r2SCAN+rVV10 predicts that the band of the O-H stretch of OH bonded to Ge (2 modes per cell) at the reacting site before the step O-H* + Hf(NMe2)4 → O-Hf(NMe2)3* + HNMe2 on Ge(100)-(2×1) surface made up of H–Ge–Ge–OH dimers with all OH groups on one side of the row (computational cell 1.3 nm² in area) has a position of the band's lowest-lying mode in the harmonic approximation of 3755 cm⁻¹ and an ω_harm (highest mode of the band) of 3762 cm⁻¹.

r2SCAN+rVV10 gives the band of the Si-O stretch of OH bonded to Si (mixed with the motion of the slab's own bonds; the higher in wavenumber of 2 such; 2 modes per cell) at the reacting site after the step O-H* + SiMe2(NMe2)2 → O-SiMe(NMe2)2* + CH4 on OH-terminated amorphous SiO2 (4.1 OH nm⁻²) (computational cell 1.5 nm² in area) (remark: such values missed their lab check in r2SCAN+rVV10; one small patch, and a learned potential made the glass; the product may have lower forms) a position of the band's lowest-lying mode in the harmonic approximation of 982 cm⁻¹ and an ω_harm (highest mode of the band) of 1005 cm⁻¹.

r2SCAN+rVV10 predicts that the band of the bend of OH bonded to three In (the higher in wavenumber of 2 such; 3 modes per cell) on hydroxylated cubic bixbyite In2O3(111) at a bridging OH coverage of 3.4 per nm² (computational cell 1.8 nm² in area) (remark: such values missed their lab check in r2SCAN+rVV10) has a position of the band's lowest-lying mode in the harmonic approximation of 642 cm⁻¹ and an ω_harm (highest mode of the band) of 678 cm⁻¹.

r2SCAN+rVV10 predicts that the band of the bend of SiH bonded to three Si (2 modes per cell) at the reacting site after the step SiH2Cl2(g) → SiHCl2* + H* (at the two atoms of one dimer (bare Si and bare Si)) on bare Si(001) slab with the (2×1) reconstruction (computational cell 2.4 nm² in area) (remark: the product may have lower forms) has a position of the band's lowest-lying mode in the harmonic approximation of 612 cm⁻¹ and an ω_harm (highest mode of the band) of 620 cm⁻¹.

r2SCAN+rVV10 gives the band of the Si-N stretch of NH2 bonded to Si (mixed with the motion of the slab's own bonds; wag of NH2 bonded to Si; 6 modes per cell) on amorphous Si3N4 surface terminated with 4.3 NH2 and 4.3 NH groups per nm² (computational cell 1.2 nm² in area) (remark: such values missed their lab check in r2SCAN+rVV10; one small patch, and a learned potential made the glass) a position of the band's lowest-lying mode in the harmonic approximation of 774 cm⁻¹, an ω_harm (highest mode of the band) of 850 cm⁻¹, a harmonic infrared absorption frequency for surface-normal polarisation of 832 cm⁻¹ and a harmonic vibrational wavenumber for polarisation in the surface plane of 797 cm⁻¹.

r2SCAN+rVV10 predicts that the band of the rock of CH3 bonded to Si (the highest in wavenumber of 3 such; 3 modes per cell) at the reacting site after the step Si-H* + SiMe3(NMe2) → Si-SiMe3* + HNMe2 on H-passivated Si0.5Ge0.5(100)-2×1 surface with one H atom per dimer atom (computational cell 1.2 nm² in area) (remark: one random arrangement of the alloy; the product may have lower forms) has a position of the band's lowest-lying mode in the harmonic approximation of 846 cm⁻¹ and an ω_harm (highest mode of the band) of 854 cm⁻¹.

r2SCAN+rVV10 predicts that the band of the bend of OH bonded to two Al and Hf (the higher in wavenumber of 2 such; 2 modes per cell) at the reacting site after the step O-H* + HfCl4 → O-HfCl3* + HCl on hydroxylated α-Al2O3(0001) surface with 15.3 bridging OH groups per nm² (computational cell 1.4 nm² in area) (remark: such values missed their lab check in r2SCAN+rVV10; the product may have lower forms) has a position of the band's lowest-lying mode in the harmonic approximation of 1101 cm⁻¹ and an ω_harm (highest mode of the band) of 1111 cm⁻¹.

r2SCAN+rVV10 gives the band of the C-H stretch of CH bonded to two C (4 modes per cell) at the reacting site after the step aniline → NHPh* + H* (aniline dissociates at a bond to H) on bare Cu(111) (0.9 nm² cell) (remark: such values missed their lab check in r2SCAN+rVV10; the product may have lower forms) a position of the band's lowest-lying mode in the harmonic approximation of 3137 cm⁻¹ and an ω_harm (highest mode of the band) of 3184 cm⁻¹.